Relaxed structures from a DFT study of these cases:
- N on Si's site with added H near the interface of HfO2 on Si(001)
- N on Si's site near the interface of HfO2 on Si(001)

They can include metastable forms and reference structures, such as a clean host or a free molecule. Learned potentials proposed many of the starting structures, and made any amorphous part.

A periodic cell (H5Hf39NO90Si103, charge +2), relaxed in r2SCAN:
238
Lattice="10.8885 0 0 0 10.8885 0 -0.3885 -0.5417 31.6355" pbc="T T T"
O 6.618 9.658 0.079
O 1.465 9.418 0.156
O 1.263 4.177 0.313
Si 7.735 8.44 0.407
Si 0.251 10.497 0.398
Si 5.537 10.832 0.538
Si 2.47 3.09 0.556
Si 0.047 5.223 0.649
Si 5.945 5 0.738
Si 2.529 8.299 0.699
Si 7.571 3.22 0.781
Si 1.306 1.334 1.702
Si 9.44 9.499 1.725
Si 4.074 4.131 1.914
Si 1.248 6.797 1.932
Si 6.822 6.829 1.924
Si 4.04 9.6 1.916
Si 6.688 1.412 1.958
Si 9.399 4.079 1.979
Si 8.146 0.013 3.154
Si 2.639 0.082 3.237
Si 10.805 2.623 3.158
Si 2.679 5.479 3.244
Si 5.392 8.181 3.217
Si 10.749 8.174 3.209
Si 5.309 2.726 3.32
Si 8.176 5.523 3.367
Si 1.293 4.029 4.503
Si 6.765 9.558 4.535
Si 9.453 1.337 4.581
Si 6.713 4.116 4.607
Si 4.026 6.84 4.587
Si 1.242 9.541 4.55
Si 3.955 1.426 4.691
Si 9.559 6.848 4.726
Si 5.377 0.021 5.91
Si 10.799 0.001 5.946
Si 8.077 2.726 5.921
Si 2.665 8.207 5.918
Si 8.085 8.198 5.94
Si 2.604 2.835 6.039
Si 0.051 5.37 5.985
Si 5.346 5.471 5.963
Si 1.25 1.375 7.294
Si 6.646 1.428 7.296
Si 9.431 4.095 7.278
Si 1.779 6.475 7.262
Si 6.711 6.851 7.271
Si 4.007 9.563 7.266
Si 9.38 9.579 7.3
Si 3.883 4.334 7.436
H 0.734 7.253 8.252
N 2.945 5.661 8.352
Si 2.597 -0.001 8.61
Si 10.708 2.672 8.617
Si 8.034 5.447 8.601
Si 5.289 8.143 8.608
Si 7.968 0.013 8.679
Si 5.239 2.791 8.677
Si 10.563 8.324 8.894
Si 3.826 6.635 9.685
Si 3.902 1.345 10.004
Si 6.685 4.099 9.976
Si 6.588 9.502 10.025
Si 1.256 9.579 10.038
Si 9.351 1.349 10.054
Si 9.289 6.756 10.079
Si 0.937 3.81 10.279
Si 5.205 5.392 11.244
Si 2.557 8.03 11.22
Si 5.217 -0.032 11.373
Si 10.74 0.006 11.378
Si 2.564 2.641 11.444
Si 8.001 2.75 11.355
Si 7.892 8.111 11.395
Si 10.683 5.447 11.458
Si 6.567 1.419 12.63
Si 9.334 9.491 12.605
Si 3.934 4.054 12.717
Si 6.52 6.72 12.748
Si 1.257 6.775 12.722
Si 3.864 9.412 12.697
Si 1.151 1.308 12.843
Si 9.326 4.027 12.821
Si 7.97 0.047 13.822
Si 10.68 8.14 13.95
Si 5.256 2.692 14.118
Si 2.634 5.411 14.095
Si 5.179 8.078 14.127
Si 2.535 -0.093 14.151
Si -0.153 2.726 14.2
Si 7.926 5.375 14.17
Si 6.649 9.584 15.137
Si 9.209 1.319 15.321
Si 9.424 6.76 15.376
Si 1.095 9.406 15.427
Si 3.938 1.279 15.518
Si 1.291 4.092 15.507
Si 6.565 4.018 15.596
Si 3.89 6.725 15.639
Si 8.073 8.331 16.425
Si 10.298 10.588 16.556
Si 5.515 -0.027 16.735
Si 0.289 5.854 16.7
Si 1.941 7.605 16.66
Si 7.644 2.292 16.801
Si 2.876 2.931 16.861
Si 5.105 5.193 17.095
O 9.152 9.465 17.17
O 6.595 1.101 17.302
O 6.935 7.631 17.303
O 3.998 3.992 17.505
O 4.953 9.88 17.928
O 10.558 0.406 18.009
H 8.333 2.839 17.992
H 2.124 8.027 18.065
O 2.302 2.272 18.229
O -0.068 5.389 18.195
O 5.687 5.74 18.516
Hf 5.94 7.982 19.037
Hf 9.201 10.211 19.302
O 7.69 8.962 19.379
Hf 0.971 1.38 19.46
O 1.636 10.269 19.52
O 3.872 7.867 19.553
Hf 3.638 9.981 19.693
O 10.545 2.82 19.763
O 8.542 6.129 19.824
O 8.058 0.88 19.856
O 4.31 1.038 19.914
O 5.956 2.999 20.001
Hf 10.078 4.838 19.96
Hf 3.933 3.145 20.233
O 10.086 8.718 20.286
Hf 6.803 4.931 20.442
O 2.459 4.53 20.468
O 5.46 9.689 20.587
O 8.48 3.758 20.654
O 6.487 7.109 20.735
O 10.458 0.357 20.771
Hf 6.225 0.851 20.759
O 4.79 5.034 21.05
O 2.071 1.952 21.053
Hf 3.302 6.589 21.122
Hf 8.358 7.829 21.158
Hf 9.178 1.987 21.373
O 0.319 5.262 21.522
Hf 0.827 9.554 21.463
O 1.491 7.624 21.564
O 2.917 10.054 21.618
O 7.587 9.889 21.864
O 7.273 1.92 22.158
O 4.049 2.842 22.246
Hf 1.624 3.793 22.272
O 4.384 7.65 22.307
O 9.106 6.332 22.396
O -0.254 2.806 22.542
O 6.877 4.931 22.483
O 5.219 0.428 22.624
Hf 3.177 0.845 22.738
Hf 5.666 9.084 22.737
O 10.149 8.721 22.83
O 3.009 5.407 22.918
Hf 0.128 6.747 22.986
Hf 5.001 4.509 23.226
O 7.391 7.957 23.234
O 1.041 -0.279 23.259
O 9.19 0.758 23.376
O 2.007 2.238 23.661
Hf 8.591 9.743 23.701
O 0.831 5.021 24.038
Hf 7.804 6.001 24.007
Hf 0.18 1.46 24.078
Hf 6.767 1.486 24.076
O 1.609 7.702 24.329
O 6.014 3.257 24.403
O 6.64 10.35 24.439
O 3.278 -0.271 24.478
O 5.692 5.989 24.499
O 4.946 8.567 24.733
O 9.9 6.646 24.822
Hf 2.594 5.962 24.928
O 3.644 4.207 25.076
O 8.519 4.411 25.185
Hf 1.625 9.559 25.224
O 0.22 2.841 25.528
O 5.098 1.343 25.557
O 7.985 1.512 25.74
Hf 10.478 4.78 25.747
O 8.845 9.602 25.686
O 0.707 0.384 25.785
Hf 4.799 10.27 25.848
O 7.614 7.017 25.851
Hf 5.637 7.24 26.099
Hf 4.347 2.978 26.417
O 1.377 5.603 26.516
O 3.625 6.786 26.49
Hf 9.382 7.756 26.555
O 0.328 8.693 26.718
O 3.059 9.424 26.729
Hf 7.751 3.3 26.817
O 5.891 4.209 26.887
O 6.205 9.194 27.034
Hf 7.994 -0.113 27.274
Hf 0.45 1.815 27.349
O 2.471 2.686 27.344
O 9.734 3.365 27.34
O 9.876 5.976 27.497
O 4.454 0.335 27.915
O 9.804 0.473 27.863
O 7.082 1.724 27.983
Hf 2.244 6.603 28.084
O 6.042 6.761 28.141
O 8.872 8.878 28.207
O 1.412 0.192 28.531
O 7.793 4.347 28.721
O 3.621 5.293 28.728
Hf -0.103 9.698 28.675
Hf 3.078 9.88 28.673
O 4.701 2.966 28.76
Hf 5.811 4.898 28.874
Hf 10.026 4.599 29.008
O 1.636 8.409 28.959
O 6.957 -0.413 29.143
O 0.484 2.945 29.095
Hf 5.61 1.168 29.247
Hf 2.46 3.599 29.161
O 1.141 5.33 29.179
Hf 6.414 8.515 29.166
O 4.467 8.657 29.404
O 7.539 7.425 30.515
O 10.24 10.213 30.532
O 2.777 2.412 30.739
O 4.686 0.219 30.841
O 5.441 4.885 30.824
O 9.781 5.087 30.931
H 7.433 2.305 30.966
H 2.824 7.081 31.198

A periodic cell (H5Hf39NO90Si103, charge +2), relaxed in r2SCAN:
238
Lattice="10.8885 0 0 0 10.8885 0 -0.3885 -0.5417 31.6355" pbc="T T T"
O 6.562 9.641 0.108
O 1.406 9.393 0.167
O 1.167 4.119 0.359
Si 7.678 8.424 0.424
Si 0.203 10.484 0.4
Si 5.472 10.814 0.535
Si 2.411 3.071 0.575
Si 5.888 4.989 0.734
Si 10.865 5.2 0.667
Si 2.469 8.275 0.713
Si 7.51 3.207 0.788
Si 1.251 1.309 1.727
Si 9.386 9.489 1.723
Si 4.012 4.135 1.914
Si 1.186 6.775 1.944
Si 6.752 6.811 1.937
Si 3.981 9.581 1.926
Si 6.62 1.4 1.956
Si 9.316 4.069 2.013
Si 8.087 0 3.147
Si 10.748 2.616 3.176
Si 5.32 8.155 3.234
Si 10.673 8.15 3.211
Si 2.574 0.039 3.259
Si 5.245 2.726 3.312
Si 2.617 5.463 3.26
Si 8.069 5.499 3.405
Si 1.222 4.04 4.529
Si 6.714 9.533 4.528
Si 9.391 1.316 4.582
Si 3.955 6.822 4.613
Si 1.172 9.493 4.577
Si 3.889 1.43 4.673
Si 6.602 4.089 4.671
Si 9.467 6.836 4.725
Si 5.353 0.044 5.867
Si 8.018 2.692 5.931
Si 10.725 -0.036 5.95
Si 2.519 2.8 6.037
Si -0.038 5.384 6.001
Si 5.206 5.455 6.046
Si 2.528 8.065 5.971
Si 8.034 8.205 5.963
Si 3.728 9.746 7.043
Si 1.151 1.376 7.287
Si 6.632 1.377 7.318
Si 9.387 4.058 7.269
Si 6.706 6.775 7.269
Si 9.415 9.486 7.338
Si 3.736 4.252 7.516
Si 1.393 6.584 7.51
H 4.637 8.982 8.087
Si 2.516 0.048 8.637
Si 10.774 2.781 8.637
Si 8.051 5.417 8.628
Si 8.017 -0.024 8.678
Si 5.23 2.762 8.685
N 2.579 5.414 8.697
Si -0.098 8.064 8.69
Si 5.415 7.857 8.861
Si 1.38 4.216 9.863
Si 3.72 6.531 9.885
Si 3.925 1.322 10.011
Si 9.411 1.384 10.016
Si 6.685 4.076 9.98
Si 9.379 6.754 10.034
Si 1.224 9.501 9.981
Si 6.654 9.473 10.09
Si -0.115 -0.004 11.327
Si 2.589 2.735 11.326
Si 8.038 2.739 11.342
Si -0.076 5.424 11.336
Si 5.252 5.351 11.32
Si 2.547 8.078 11.289
Si 5.239 -0.053 11.385
Si 7.992 8.071 11.4
Si 6.6 1.416 12.621
Si 9.383 9.505 12.598
Si 1.204 1.361 12.735
Si 3.952 4.012 12.739
Si 9.424 4.046 12.734
Si 1.249 6.769 12.728
Si 3.898 9.422 12.731
Si 6.589 6.722 12.76
Si 7.996 0.037 13.809
Si 10.7 8.147 13.958
Si 2.55 -0.047 14.113
Si -0.115 2.719 14.149
Si 5.289 2.672 14.129
Si 2.655 5.407 14.086
Si 8.006 5.353 14.134
Si 5.22 8.066 14.13
Si 6.682 9.579 15.134
Si 9.248 1.317 15.291
Si 9.454 6.756 15.376
Si 1.132 9.427 15.405
Si 3.96 1.27 15.522
Si 1.314 4.082 15.494
Si 6.618 4.014 15.576
Si 3.923 6.713 15.628
Si 8.101 8.323 16.421
Si 10.325 10.588 16.542
Si 1.98 7.616 16.636
Si 5.542 -0.036 16.731
Si 0.327 5.855 16.691
Si 7.683 2.282 16.778
Si 2.904 2.93 16.858
Si 5.146 5.185 17.079
O 9.181 9.461 17.163
O 6.627 1.096 17.283
O 6.959 7.63 17.3
O 4.037 3.985 17.491
O 4.983 9.875 17.93
O 10.577 0.409 17.998
H 8.373 2.82 17.973
H 2.163 8.043 18.04
O 2.334 2.285 18.238
O -0.032 5.4 18.191
O 5.719 5.73 18.506
Hf 5.958 7.976 19.029
Hf 9.22 10.207 19.289
Hf 0.988 1.377 19.449
O 7.706 8.96 19.377
O 3.887 7.857 19.549
O 1.65 10.265 19.514
Hf 3.652 9.971 19.687
O 10.563 2.817 19.756
O 8.562 6.128 19.821
O 8.07 0.871 19.85
O 4.321 1.028 19.911
Hf 10.097 4.835 19.945
O 5.966 2.991 19.999
Hf 3.942 3.137 20.22
O 10.099 8.715 20.28
Hf 6.815 4.926 20.432
O 2.466 4.522 20.465
O 8.494 3.754 20.637
O 5.471 9.682 20.589
O 6.502 7.103 20.729
O 10.472 0.354 20.761
Hf 6.237 0.845 20.753
O 4.799 5.027 21.039
O 2.08 1.942 21.051
Hf 3.312 6.58 21.116
Hf 8.373 7.824 21.153
Hf 9.189 1.984 21.359
O 0.325 5.254 21.519
Hf 0.837 9.547 21.457
O 1.499 7.617 21.563
O 2.928 10.046 21.613
O 7.593 9.883 21.867
O 7.287 1.914 22.15
O 4.054 2.836 22.238
Hf 1.632 3.783 22.265
O 4.395 7.637 22.302
O 9.113 6.325 22.396
O -0.246 2.796 22.538
O 6.884 4.926 22.475
O 5.229 0.426 22.622
Hf 3.186 0.839 22.731
Hf 5.674 9.075 22.731
O 10.152 8.711 22.824
O 3.016 5.396 22.916
Hf 0.134 6.737 22.983
Hf 5.009 4.497 23.216
O 7.396 7.947 23.233
O 1.044 -0.291 23.256
O 9.194 0.749 23.379
O 2.014 2.228 23.658
Hf 8.596 9.733 23.7
O 0.833 5.009 24.036
Hf 7.807 5.993 24.002
Hf 0.186 1.449 24.072
Hf 6.772 1.474 24.064
O 1.611 7.688 24.331
O 6.031 3.247 24.389
O 6.64 10.339 24.439
O 3.279 -0.283 24.472
O 5.693 5.974 24.497
O 4.945 8.555 24.729
O 9.903 6.633 24.822
Hf 2.594 5.944 24.926
O 3.647 4.189 25.075
O 8.517 4.401 25.186
Hf 1.627 9.547 25.221
O 5.092 1.337 25.546
O 0.217 2.828 25.527
O 7.978 1.494 25.743
Hf 10.476 4.767 25.745
O 8.843 9.589 25.688
O 0.707 0.372 25.783
O 7.613 7.007 25.847
Hf 4.799 10.26 25.839
Hf 5.633 7.227 26.09
Hf 4.331 2.956 26.419
O 1.376 5.585 26.518
O 3.621 6.775 26.488
Hf 9.38 7.742 26.553
O 0.326 8.681 26.72
O 3.058 9.416 26.727
Hf 7.742 3.282 26.81
O 5.877 4.178 26.891
O 6.204 9.181 27.031
Hf 7.987 -0.131 27.275
Hf 0.441 1.799 27.346
O 2.461 2.667 27.348
O 9.725 3.349 27.339
O 9.873 5.961 27.498
O 4.452 0.323 27.908
O 9.798 0.456 27.86
O 7.073 1.705 27.986
Hf 2.239 6.59 28.082
O 6.041 6.737 28.131
O 8.867 8.859 28.209
O 1.406 0.178 28.534
O 7.782 4.329 28.719
O 3.612 5.274 28.718
Hf -0.107 9.684 28.676
Hf 3.076 9.87 28.673
O 4.688 2.945 28.781
Hf 5.803 4.878 28.872
Hf 10.017 4.581 29.007
O 1.632 8.398 28.963
O 0.474 2.933 29.093
O 6.946 -0.435 29.152
Hf 5.604 1.147 29.248
Hf 2.45 3.586 29.163
O 1.134 5.317 29.188
Hf 6.402 8.492 29.152
O 4.457 8.626 29.388
O 7.494 7.411 30.532
O 10.217 10.211 30.529
O 4.629 0.182 30.82
O 2.727 2.418 30.762
O 5.408 4.881 30.821
O 9.741 5.058 30.933
H 7.389 2.296 30.974
H 2.774 7.059 31.217

A periodic cell (H5Hf39NO90Si103, charge +2), relaxed in r2SCAN:
238
Lattice="10.8885 0 0 0 10.8885 0 -0.3885 -0.5417 31.6355" pbc="T T T"
O 6.449 9.626 0.01
O 1.301 9.414 0.184
O 1.131 4.205 0.318
Si 7.596 8.44 0.407
Si 0.126 10.54 0.396
Si 5.331 10.776 0.45
Si 2.358 3.144 0.556
Si 5.791 5.014 0.721
Si 10.812 5.259 0.658
Si 2.372 8.3 0.722
Si 7.419 3.233 0.762
Si 1.188 1.395 1.674
Si 9.285 9.544 1.689
Si 6.492 1.407 1.875
Si 6.621 6.851 1.899
Si 3.883 9.602 1.926
Si 9.242 4.113 1.971
Si 3.939 4.159 1.953
Si 1.104 6.811 1.97
Si 7.974 0.039 3.115
Si 2.511 0.161 3.198
Si 10.695 2.68 3.16
Si 5.222 8.177 3.246
Si 10.578 8.222 3.183
Si 5.176 2.722 3.327
Si 2.543 5.501 3.283
Si 7.93 5.531 3.335
Si 9.314 1.371 4.531
Si 1.104 9.636 4.453
Si 6.62 9.568 4.519
Si 1.17 4.075 4.559
Si 3.861 6.85 4.65
Si 9.311 6.871 4.616
Si 3.833 1.433 4.716
Si 6.527 4.121 4.675
Si 2.455 8.307 5.827
Si 5.254 -0.004 5.937
Si 10.652 0.028 5.914
Si 7.982 2.74 5.934
Si 10.68 5.47 5.873
Si 7.934 8.224 5.939
Si 2.496 2.841 6.094
Si 5.124 5.461 6.103
Si 1.038 6.995 7.118
Si 1.166 1.331 7.276
Si 6.63 1.351 7.281
Si 9.406 4.077 7.264
Si 6.639 6.801 7.282
Si 3.895 9.479 7.257
Si 9.289 9.576 7.284
Si 3.788 4.165 7.672
H 1.959 6.263 8.001
Si 2.554 -0.033 8.621
Si 8.024 5.425 8.617
Si 5.143 7.994 8.64
Si 10.631 8.216 8.618
Si 7.956 0.006 8.683
Si 5.294 2.67 8.698
Si -0.037 2.802 8.65
N 3 4.944 9.138
Si 1.576 4.112 9.931
Si 3.844 6.375 9.92
Si 1.235 9.447 9.949
Si 3.937 1.257 10.008
Si 9.458 1.367 9.979
Si 6.72 4.032 9.979
Si 9.414 6.733 9.98
Si 6.578 9.391 9.984
Si 2.579 7.974 11.243
Si -0.089 -0.045 11.322
Si 8.086 2.705 11.35
Si -0.002 5.386 11.291
Si 7.98 8.042 11.343
Si 5.265 -0.113 11.383
Si 2.621 2.61 11.426
Si 5.357 5.319 11.398
Si 6.63 1.369 12.598
Si 9.392 9.452 12.553
Si 4.011 3.955 12.743
Si 9.492 4.021 12.706
Si 1.285 6.721 12.717
Si 3.913 9.346 12.691
Si 1.238 1.261 12.775
Si 6.679 6.679 12.782
Si 8.032 -0.008 13.823
Si -0.166 8.112 13.95
Si 2.592 -0.135 14.142
Si 2.692 5.358 14.097
Si 5.255 8.018 14.126
Si 5.347 2.626 14.156
Si -0.075 2.675 14.152
Si 8.079 5.313 14.16
Si 6.69 9.549 15.125
Si 9.282 1.29 15.291
Si 9.501 6.727 15.384
Si 1.157 9.371 15.42
Si 3.999 1.225 15.509
Si 1.339 4.043 15.49
Si 6.672 3.983 15.586
Si 3.963 6.676 15.625
Si 8.129 8.304 16.449
Si 10.36 10.563 16.562
Si 0.371 5.827 16.723
Si 2.029 7.579 16.658
Si 5.582 -0.063 16.76
Si 7.732 2.253 16.801
Si 2.94 2.897 16.869
Si 5.186 5.157 17.095
O 9.197 9.449 17.167
O 6.67 1.068 17.29
O 6.985 7.608 17.31
O 4.076 3.953 17.477
O 5.022 9.851 17.948
O 10.608 0.385 18.015
H 8.424 2.778 18
H 2.225 8.012 18.057
O 2.357 2.252 18.233
O 0.008 5.372 18.215
O 5.744 5.71 18.52
Hf 5.987 7.962 19.057
Hf 9.246 10.208 19.317
O 7.736 8.952 19.381
Hf 1.021 1.374 19.477
O 1.687 10.264 19.536
O 3.924 7.855 19.57
Hf 3.688 9.972 19.721
O 10.594 2.811 19.771
O 8.598 6.117 19.835
O 8.104 0.877 19.87
O 4.369 1.025 19.922
O 6.009 2.99 20.027
Hf 10.131 4.829 19.982
Hf 3.988 3.133 20.272
O 10.131 8.716 20.298
O 2.51 4.518 20.486
Hf 6.857 4.915 20.47
O 5.511 9.674 20.61
O 8.536 3.75 20.683
O 6.54 7.088 20.743
O 10.504 0.352 20.777
Hf 6.277 0.832 20.786
O 2.122 1.942 21.069
O 4.84 5.026 21.072
Hf 3.35 6.585 21.147
Hf 8.406 7.827 21.173
Hf 9.226 1.975 21.398
O 0.371 5.263 21.541
Hf 0.874 9.554 21.485
O 1.541 7.624 21.58
O 2.969 10.042 21.637
O 7.64 9.894 21.868
O 7.319 1.907 22.186
O 4.092 2.838 22.275
Hf 1.673 3.794 22.295
O 4.44 7.641 22.326
O 9.155 6.332 22.408
O 6.925 4.919 22.509
O 5.252 0.42 22.644
O -0.203 2.806 22.553
Hf 3.207 0.833 22.77
O 10.198 8.724 22.842
Hf 5.711 9.088 22.766
O 3.05 5.411 22.938
Hf 0.175 6.753 23.005
O 7.438 7.958 23.233
O 1.094 -0.255 23.259
Hf 5.042 4.514 23.251
O 9.25 0.757 23.386
O 2.054 2.246 23.686
Hf 8.636 9.75 23.717
Hf 7.856 6.006 24.023
Hf 0.225 1.467 24.1
Hf 6.79 1.479 24.103
O 0.873 5.028 24.06
O 1.645 7.718 24.348
O 6.032 3.251 24.434
O 6.701 10.343 24.436
O 3.306 -0.277 24.505
O 5.744 5.992 24.514
O 9.944 6.653 24.838
O 4.983 8.586 24.754
Hf 2.628 5.979 24.956
O 3.683 4.229 25.098
O 8.557 4.421 25.212
Hf 1.663 9.56 25.284
O 0.257 2.853 25.547
O 5.122 1.328 25.571
O 8.897 9.617 25.703
O 0.738 0.39 25.804
O 8.012 1.51 25.758
Hf 10.523 4.796 25.772
O 7.661 7.049 25.842
Hf 4.793 10.268 25.902
Hf 5.683 7.249 26.101
Hf 4.383 2.98 26.422
O 1.416 5.649 26.548
O 3.663 6.835 26.488
Hf 9.419 7.769 26.577
Hf 7.793 3.295 26.836
O 0.371 8.689 26.756
O 3.065 9.479 26.801
O 5.929 4.194 26.906
O 6.243 9.202 27.049
Hf 8.022 -0.128 27.301
Hf 0.483 1.829 27.371
O 2.51 2.698 27.35
O 9.77 3.382 27.36
O 9.897 5.988 27.511
O 4.497 0.338 27.934
O 9.827 0.495 27.866
O 7.089 1.706 27.998
Hf 2.318 6.68 28.113
O 6.123 6.74 28.117
O 8.903 8.898 28.219
O 1.436 0.228 28.564
O 7.82 4.328 28.743
O 3.668 5.312 28.68
Hf -0.068 9.726 28.702
O 4.728 2.962 28.783
Hf 3.125 9.941 28.812
Hf 5.853 4.897 28.881
Hf 10.079 4.629 29.023
O 1.651 8.474 29.027
O 0.529 2.988 29.1
O 6.945 -0.429 29.193
Hf 2.502 3.647 29.154
O 1.192 5.385 29.192
Hf 6.377 8.495 29.164
Hf 5.641 1.174 29.269
O 4.407 8.485 29.275
O 7.458 7.402 30.529
O 10.185 10.285 30.515
O 4.417 0.024 30.667
O 2.753 2.506 30.779
O 5.334 4.887 30.802
H 7.264 2.333 30.93
O 9.727 5.155 30.914
H 2.677 7.087 31.225

A periodic cell (H5Hf39NO90Si103, charge +1, net moment 1 μB), relaxed in r2SCAN:
238
Lattice="10.8885 0 0 0 10.8885 0 -0.3885 -0.5417 31.6355" pbc="T T T"
O 1.302 9.401 0.177
O 1.137 4.193 0.304
Si 7.598 8.425 0.403
Si 0.129 10.53 0.401
Si 5.33 10.759 0.448
Si 2.364 3.131 0.556
Si 5.792 5.005 0.722
Si 10.821 5.247 0.661
Si 2.372 8.289 0.725
Si 7.418 3.222 0.761
Si 1.194 1.382 1.675
Si 9.288 9.531 1.686
Si 6.495 1.39 1.87
Si 3.942 4.146 1.948
Si 6.627 6.838 1.897
Si 3.887 9.588 1.929
Si 9.249 4.099 1.968
Si 1.111 6.797 1.974
Si 7.979 0.025 3.115
Si 2.515 0.146 3.201
Si 10.7 2.666 3.16
Si 5.23 8.162 3.247
Si 10.585 8.207 3.183
Si 5.181 2.707 3.323
Si 2.554 5.488 3.284
Si 7.939 5.518 3.333
Si 9.315 1.364 4.534
Si 1.104 9.629 4.459
Si 6.622 9.559 4.523
Si 1.173 4.067 4.56
Si 9.31 6.863 4.617
Si 3.836 1.425 4.719
Si 6.527 4.111 4.672
Si 3.861 6.845 4.654
Si 2.462 8.298 5.828
Si 5.258 -0.013 5.938
Si 10.656 0.019 5.913
Si 7.984 2.732 5.932
Si 10.682 5.46 5.871
Si 7.939 8.213 5.941
Si 2.501 2.832 6.096
Si 5.129 5.451 6.101
Si 1.036 6.991 7.118
Si 1.161 1.332 7.283
Si 6.628 1.349 7.286
Si 9.4 4.076 7.268
Si 6.633 6.799 7.287
Si 3.89 9.481 7.265
Si 9.288 9.573 7.288
Si 3.79 4.16 7.681
H 1.954 6.253 7.999
Si 2.556 -0.033 8.62
Si -0.04 2.797 8.649
Si 8.023 5.421 8.615
Si 5.146 7.993 8.639
Si 10.633 8.212 8.62
Si 7.959 0 8.684
Si 5.295 2.666 8.703
N 2.999 4.943 9.139
Si 1.567 4.117 9.934
Si 3.839 6.38 9.925
Si 3.931 1.26 10.018
Si 9.451 1.369 9.987
Si 6.718 4.035 9.987
Si 9.406 6.736 9.985
Si 6.573 9.395 9.991
Si 1.232 9.452 9.954
Si 2.574 7.976 11.243
Si -0.09 -0.045 11.321
Si -0.003 5.391 11.288
Si 7.978 8.043 11.342
Si 5.263 -0.112 11.383
Si 2.615 2.615 11.424
Si 8.085 2.705 11.351
Si 5.353 5.322 11.396
Si 6.622 1.376 12.605
Si 9.382 9.46 12.556
Si 4 3.965 12.747
Si 9.488 4.027 12.709
Si 1.275 6.731 12.722
Si 3.907 9.351 12.697
Si 1.232 1.267 12.78
Si 6.672 6.684 12.786
Si 8.024 -0.002 13.814
Si 10.715 8.118 13.946
Si 2.587 -0.129 14.14
Si 2.686 5.365 14.093
Si 5.252 8.023 14.126
Si 5.335 2.632 14.151
Si -0.077 2.682 14.152
Si 8.078 5.319 14.154
Si 6.695 9.551 15.131
Si 9.278 1.289 15.287
Si 9.499 6.731 15.389
Si 1.152 9.375 15.418
Si 3.993 1.229 15.522
Si 1.341 4.049 15.5
Si 6.667 3.986 15.583
Si 3.958 6.679 15.628
Si 8.133 8.306 16.437
Si 10.358 10.567 16.555
Si 0.367 5.829 16.715
Si 2.021 7.58 16.653
Si 5.581 -0.059 16.752
Si 7.727 2.254 16.789
Si 2.942 2.904 16.869
Si 5.186 5.16 17.089
O 9.2 9.453 17.175
O 6.668 1.069 17.297
O 6.996 7.613 17.318
O 4.08 3.956 17.498
O 10.608 0.392 18.012
H 8.422 2.781 17.986
O 5.026 9.856 17.955
H 2.207 8.016 18.054
O 0.002 5.383 18.217
O 2.365 2.272 18.252
O 5.748 5.715 18.519
Hf 5.986 7.97 19.04
Hf 9.243 10.212 19.307
O 7.73 8.962 19.39
Hf 1.016 1.379 19.466
O 1.686 10.271 19.538
O 3.923 7.862 19.571
Hf 3.689 9.977 19.714
O 10.591 2.817 19.774
O 8.596 6.127 19.841
O 8.101 0.88 19.872
O 4.359 1.034 19.924
O 5.999 2.993 20.031
Hf 10.13 4.837 19.974
Hf 3.973 3.142 20.244
O 10.125 8.725 20.301
O 2.501 4.53 20.482
Hf 6.849 4.927 20.456
O 5.503 9.69 20.618
O 8.527 3.756 20.668
O 6.534 7.098 20.737
O 10.501 0.358 20.775
Hf 6.27 0.85 20.781
O 2.111 1.948 21.067
O 4.832 5.036 21.061
Hf 3.348 6.595 21.141
Hf 8.397 7.834 21.17
Hf 9.223 1.985 21.388
O 0.364 5.268 21.541
Hf 0.871 9.564 21.481
O 1.536 7.631 21.578
O 2.966 10.05 21.636
O 7.633 9.899 21.877
O 7.32 1.917 22.183
O 4.074 2.855 22.259
Hf 1.672 3.799 22.289
O 4.437 7.647 22.327
O 9.152 6.342 22.413
O 6.918 4.932 22.5
O 5.25 0.441 22.645
O -0.209 2.813 22.553
Hf 3.204 0.846 22.759
O 10.197 8.732 22.848
Hf 5.706 9.099 22.763
O 3.046 5.418 22.935
Hf 0.173 6.759 23.003
Hf 5.035 4.521 23.237
O 7.429 7.961 23.235
O 1.091 -0.247 23.257
O 9.243 0.761 23.391
O 2.051 2.253 23.685
Hf 8.632 9.753 23.717
Hf 7.851 6.01 24.021
Hf 0.221 1.474 24.096
Hf 6.791 1.483 24.098
O 0.87 5.035 24.061
O 1.646 7.724 24.347
O 6.021 3.251 24.414
O 6.692 10.349 24.436
O 3.307 -0.265 24.501
O 5.74 5.994 24.514
O 9.943 6.657 24.839
O 4.977 8.59 24.755
Hf 2.626 5.984 24.954
O 3.68 4.234 25.097
O 8.554 4.424 25.214
Hf 1.663 9.568 25.28
O 0.255 2.859 25.545
O 5.126 1.336 25.582
O 8.885 9.62 25.705
O 0.736 0.397 25.801
O 8.006 1.514 25.762
Hf 10.522 4.802 25.773
O 7.66 7.052 25.84
Hf 4.791 10.274 25.901
Hf 5.682 7.254 26.1
Hf 4.38 2.986 26.423
O 1.416 5.657 26.549
O 3.663 6.838 26.488
Hf 9.419 7.774 26.576
O 0.365 8.699 26.746
Hf 7.796 3.294 26.843
O 3.062 9.487 26.797
O 5.933 4.191 26.903
O 6.238 9.203 27.051
Hf 8.018 -0.13 27.307
Hf 0.482 1.832 27.369
O 2.508 2.699 27.351
O 9.773 3.386 27.36
O 9.896 5.993 27.513
O 4.498 0.335 27.939
O 9.825 0.499 27.866
O 7.093 1.705 28.008
Hf 2.327 6.683 28.117
O 6.122 6.739 28.116
O 8.905 8.902 28.219
O 1.435 0.231 28.56
O 7.823 4.329 28.744
O 3.671 5.307 28.677
Hf -0.069 9.729 28.704
O 4.73 2.959 28.778
Hf 3.124 9.944 28.815
Hf 5.854 4.896 28.883
Hf 10.083 4.633 29.026
O 1.645 8.476 29.019
O 0.528 2.99 29.098
O 6.94 -0.435 29.195
Hf 2.502 3.643 29.158
O 1.196 5.386 29.191
Hf 6.364 8.491 29.174
Hf 5.641 1.173 29.278
O 4.388 8.465 29.259
O 7.457 7.39 30.52
O 10.192 10.283 30.517
O 4.411 0.005 30.659
O 2.754 2.492 30.771
O 5.336 4.878 30.798
H 7.252 2.324 30.924
O 9.737 5.151 30.915
H 2.677 7.08 31.223
O 6.056 9.065 31.621
